First-principles data

Calculations on an O atom (bonded to 2 In and 1 Zn; 2.97 Å from the defect) at an O vacancy (charge 0; the missing O was bonded to 2 Ga and 1 Zn; nearest metals Ga at 1.5 Å, Ga at 1.8 Å, Zn at 2.7 Å, Ga at 3.4 Å and Zn at 3.5 Å) in amorphous InGaZnO_x (In/Ga/Zn molar ratio 1/3/2) with r2SCAN (remark: not checked against measurements; a learned potential made the glass; with the core hole its sign may differ) yield an initial-state O 1s binding-energy shift (relative to its element's mean in the defect-free film) of -0.39 eV and an initial-state O 1s binding-energy shift (relative to the same atom without the defect) of 0.37 eV. Calculations on an O atom (neighbours Ga at 1.94 Å (which has 5 O), In at 2.08 Å (5 O), In at 2.20 Å (6 O), In at 2.24 Å (6 O)) in a-InGaZnO4 (cooling rate 3 K/ps) (defect-free, quenched sample 4, 1 eV broadening, energy scale calibrated to ZnO's measured peak) with r2SCAN with half a core hole (remark: not checked against measurements; a learned potential made the glass) yield a peak cross-section of the O K-edge absorption (1st of 2 peaks) of 1.17 Mb and a peak cross-section of the O K-edge absorption (2nd of 2 peaks) of 1.05 Mb. With HSE06 on r2SCAN geometries, we obtain for interstitial nitrogen atom at a pure-edge Lomer dislocation in Si [Fd-3m] (Burgers vector 1/2⟨110⟩, line along ⟨110⟩, glide plane (001), core structure: 5/7 ring, one defect per 15.4 Å of line) (remark: not checked against measurements; the crystal between the cell's cores is strongly sheared) a most stable charge state (at the core, Fermi level at mid-gap) of -1 e, a most stable charge state (in the bulk, Fermi level at mid-gap) of 0.00 e, a transition level above the bulk valence band (+1/-1, at the core) of 0.55 eV, a transition level above the bulk valence band (+1/0, in the bulk) of 0.52 eV and a transition level above the bulk valence band (0/-1, in the bulk) of 0.87 eV. With rev-vdW-DF2, we obtain for the reaction Ta((CH3)3CN)(N(CH3)2)(NH3)* → Ta((CH3)3CN)(HN(CH3)2)(NH2)* on N-terminated ε-TaN(10-11) (remark: this method puts whole depositions too far uphill) a reaction energy (each species adsorbed separately) of -0.15 eV. Calculations on the intermediate state in Si-O bond cleavage by OH⁻(aq) in SiO2 represented by the cluster Si(OH)2F-OSiH3 (3 further explicit waters, etchant at 1 mol/L, associative path; at this point: adduct) with B3LYP-D4/C-PCM yield a Si-O distance (bond to the leaving group) of 1.743 Å. Calculations on TS2 for cleavage of the Si–O bond of the SiO2 model cluster Si(OH)2F-OSi(OH)3 by H3PO4 in water (3 further explicit waters, etchant at 1 mol/L, associative path; at this point: H transfer) with ωB97M-V/SMD//B3LYP-D4 yield a Si-O Wiberg bond order (bond to the leaving group) of 0.44, an intrinsic atomic orbital charge on the central Si of 1.93 e and an intrinsic atomic orbital charge on the leaving O of -0.93 e. With r2SCAN ΔSCF on r2SCAN+rVV10 geometries, we obtain for a C atom (bonded to 3 H and C) of intact adsorbed acetic acid on clean GaAs(110) slab (coverage 0.74 per nm²) (remark: its lab check passed, but had no case like this) a core-level C 1s binding energy (from the vacuum level of the adsorbate-free surface, calibrated to one measured line) of 290.87 eV. With HSE06 on r2SCAN geometries, we obtain for the I2 stacking fault on (0001) in a random wurtzite Ga0.75Al0.25N alloy (without segregation) (remark: the same calculation in r2SCAN missed its lab check) a fault energy of 88.3 mJ/m². Calculations on an isolated pair of neutral Al and In atoms (lowest electronic state found, relative to the separate atoms) with scalar-relativistic LDA (remark: not checked against measurements) yield an interaction energy (1.1 Å apart) of 66.55 eV, an interaction energy (1.2 Å apart) of 43.39 eV, an interaction energy (1.3 Å apart) of 28.80 eV, an interaction energy (1.4 Å apart) of 19.26 eV, an interaction energy (1.5 Å apart) of 12.80 eV and an interaction energy (1.6 Å apart) of 8.293 eV. With rev-vdW-DF2, we obtain for B2(ads) → 2 B(ads) on Rh(111) (remark: not checked against measurements) a reaction energy (each species adsorbed separately) of -0.07 eV. Calculations on MgCu2-type Al2Lu (r2SCAN structure) with HSE06 yield a mean Fermi velocity of 6.32 ×10⁵ m/s. Calculations on the β polymorph of Ga2O3 (C2/m) with 9.5×10²⁰ niobium atoms per cm³ in place of 2.5% of its gallium atoms (periodic array of neutral dopants, site beside 6 O, at the undoped r2SCAN lattice, site symmetry m, no spin-orbit coupling) with TASK on r2SCAN geometries (remark: not checked against measurements; its carriers are neither clearly free nor bound) yield a magnetic moment per dopant of 1.67 μB, a magnetic moment on Nb of 1.31 μB and a magnetic moment on Nb's neighbors of -0.09 μB. With PBE0-D3(BJ)//ωB97X-D3(BJ), we obtain for the gas-phase reaction MoOF4 + SiF(OH)(OSiH3)2 → Mo(OSiF(OSiH3)2)(OH)F4 (second reactant: a molecular model of a silanol beside a fluoride; surface modeled: silica) (remark: not checked against measurements) a reaction enthalpy at 298 K of 16.3 kJ/mol. Calculations on the mean line of the regular Ru atoms inside the electrode in a stack of amorphous HfO2 sandwiched between two Ru(0001) electrodes with PBEsol on r2SCAN geometries (remark: one small model of the interface; the stack has a lower, rebuilt form) yield a standard deviation over atoms of the initial-state Ru 3d shift of 0.02 eV. With r2SCAN on HSE06 geometries, we obtain for interstitial O in β-Ga2O3 [C2/m] (charge -1, spin 1/2, about Ci symmetry, nucleus: O with 2 Ga at 2.00 Å and 2 O at 2.13 Å, part of the defect and with the most spin) (remark: this charge is never the stable one) a quadrupole coupling eQVzz/h of ¹⁷O of -9.10 MHz and a net spin on the atom (in its Voronoi cell) of 0.660 electrons. With binary-encounter-Bethe (BEB) theory on Hartree-Fock orbitals with an ωB97M-V threshold, we obtain for gaseous CHBrI (name: bromoiodomethyl radical) (remark: not checked against measurements) an electron-impact ionization rate coefficient (Maxwellian electrons, kT = 2 eV) of 5.6e-16 m³/s, an electron-impact ionization rate coefficient (Maxwellian electrons, kT = 3 eV) of 3.8e-15 m³/s, an electron-impact ionization rate coefficient (Maxwellian electrons, kT = 5 eV) of 2.1e-14 m³/s and an electron-impact ionization rate coefficient (Maxwellian electrons, kT = 10 eV) of 9.5e-14 m³/s. Calculations on the etch step (*Ge)2(*GeH)GeH + CF2(g) → (*Ge)(*GeH)GeH-CF2-*Ge (CF2 inserting into the Ge-Ge back bond) on (2×1)-reconstructed Ge(100) surface with each dimer atom capped by a single H (1.28 nm² cell) with HSE06-D3(BJ)//r2SCAN+rVV10 with a ωB97M-V cluster correction (remark: not checked against measurements) yield an adsorption energy before reaction (negative if bound) of -0.19 eV and a reaction energy (from the separated reactants to the product) of -1.30 eV. Calculations on the etch step F(g) → F (on the site's own Si), with the surface's Si-Si parted (the first reaction of F• near the Si-Ge back bond of (*Ge)(*Si)SiF2; once the site has reacted with 1 F2) on Si0.5Ge0.5(100) (2×1) reconstruction with one F on each atom of the dimers (at a site where one Si atom starts bonded to F at 1.59, F at 1.59, Si at 2.34, Ge at 2.38 Å, 1.22 nm² cell) with r2SCAN+rVV10 (remark: one random arrangement of the alloy) yield a zero-point correction to the reaction energy (from the separated reactants to the product) of 0.07 eV. Calculations on a Si atom (in C3H9Si; bonded to 3 C, and to 3 W of the surface) of the adsorbed product of the step SiMe3(NMe2) → SiMe3* + NMe2* on clean W(110) (coverage 0.88 per nm²) with r2SCAN+rVV10 (remark: the product may have lower forms) yield a shortest bond length Si-C of 1.90 Å, a longest bond length Si-C of 1.92 Å, a shortest bond length Si-W (to the surface) of 2.62 Å, a longest bond length Si-W (to the surface) of 2.77 Å and a height above the adsorbate-free surface's top heavy atom of 2.2 Å. With r2SCAN+rVV10//rev-vdW-DF2, we obtain for MoCp(CO)2(NO) adsorbed on Mo(110) precovered with 1.7 (Cp) per nm² (1.75 nm² cell) (remark: the same calculation in rev-vdW-DF2 missed its lab check on clean surfaces; an adsorbed state may be short-lived; it may split as it lands) an adsorption energy (negative if bound) of -6.96 eV. Calculations on W on Ge's site in rutile GeO2 [P42/mnm] (in its lowest form at each charge) with r2SCAN (remark: the supercell may bias an open shell's anisotropy; not checked against measurements) yield a lowest principal value of the elastic dipole (positive if it expands the crystal) (charge 0) of 8.3 eV, a middle principal value of the elastic dipole (positive if it expands the crystal) (charge 0) of 11.1 eV and a highest principal value of the elastic dipole (positive if it expands the crystal) (charge 0) of 18.3 eV. With rev-vdW-DF2//r2SCAN+rVV10, we obtain for the reaction Hf(NO3)4 → HfN4O12* (with its ring open) at a full inhibitor layer of aniline (bound by aniline → C6H6N* + ½ H2; 5.4 per nm²), less one molecule per cell, on clean Cu(111) (1.48 nm² cell) (remark: not checked against measurements) a reaction energy (from the separated reactants to the adsorbed products) of 0.14 eV. With PBEsol, we obtain for Pca2₁ Hf0.5Zr0.5O2 with Al on 12.5% and Nb on 12.5% of the cation sites (stress-free, one quasi-random Hf12Zr12Al4Nb4O64 cell) (remark: not checked against measurements) a mean optical permittivity of 5.33. Calculations on Pd3Bi [Pmma] (r2SCAN structure, axes c < b < a) with r2SCAN yield a mean Fermi velocity of 4.84 ×10⁵ m/s. With HSE06, we obtain for interstitial Ru in HfO2 [Pca21] (in the lowest form on its migration path) (remark: a rival form or path lies close; not checked against measurements) a relaxation volume (charge +1, Fermi level at the valence band top) of 17.4 Å³ and a relaxation volume (charge +1, Fermi level at the conduction band bottom) of 18.8 Å³. With a collision-limit estimate on r2SCAN-D4//PBE0-D3(BJ), we obtain for the gas-phase reaction AlCl2(OSiH3) → AlCl(OSiH3) + Cl (remark: not checked against measurements) a log10 of an upper bound on the high-pressure rate constant in s⁻¹ (200 °C) of -35.4, a log10 of an upper bound on the high-pressure rate constant in s⁻¹ (300 °C) of -26.2 and a log10 of an upper bound on the high-pressure rate constant in s⁻¹ (400 °C) of -19.8. Calculations on the gas-phase dissociative ionization e⁻ + Ni(EtCp)H → Ni(EtCp)⁺ + H + 2 e⁻ with r2SCAN-D4//ωB97X-D3(BJ) (remark: not checked against measurements; a ground state's spin is unsure) yield a thermochemical threshold energy at 0 K of 9.53 eV. With RPBE//rev-vdW-DF2, we obtain for the CH3CH + O → CH3C + OH reaction with all species adsorbed on Ru(10-15) an activation barrier from the separately adsorbed reactants of 1.64 eV. Calculations on YVB4 [Pbam] (r2SCAN structure, axes c < a < b) with LAK + Boltzmann transport with a constant relaxation time (remark: the same calculation in r2SCAN missed its lab check on Hall coefficients for a constant mean free path; so anisotropic that a polycrystal's value can lie far from the mean) yield an ordinary weak-field Hall coefficient at 295 K (negative if electron-like) (field along a) of -29.3 ×10⁻¹⁰ m³/C, an ordinary weak-field Hall coefficient at 295 K (negative if electron-like) (field along b) of -22.7 ×10⁻¹⁰ m³/C, an ordinary weak-field Hall coefficient at 295 K (negative if electron-like) (field along c) of 12.5 ×10⁻¹⁰ m³/C and an ordinary weak-field Hall coefficient at 295 K (negative if electron-like) (averaged over directions) of -13.2 ×10⁻¹⁰ m³/C. Calculations on the gas-phase dissociative electron attachment e⁻ + Fe(OH) → Fe⁻ + OH with ωB97M-V//ωB97X-D3(BJ) (remark: not checked against measurements; unsure, as CCSD(T) disagrees; a ground state's spin is unsure) yield a thermochemical threshold energy at 0 K of 3.12 eV. Calculations on the reaction Si-C + H2O → Si-OH + H-C of one molecule with one Si-C bond in hydrogen-free silicon oxycarbide glass with 9 atomic percent carbon (simulated as Si42C10O64) (at one 1.89 Å bond picked as typical, with the attacked Si bonded to 3 O and 1 C, and the leaving C to 4 Si at angles of 107°, 114° and 117° to the bond) with r2SCAN on r2SCAN+rVV10 geometries (remark: the same calculation in r2SCAN+rVV10 missed its lab check on reaction energies; the glass is a bond-switching model) yield a reaction energy (from the free gas and the empty glass, negative if favourable) of 0.96 eV. Calculations on the gas-phase ion-pair formation e⁻ + AsH2(OtBu) → AsH2⁻ + OtBu⁺ (rearranged) + e⁻ with r2SCAN-D4//ωB97X-D3(BJ) (remark: not checked against measurements) yield a thermochemical threshold energy at 0 K of 7.35 eV.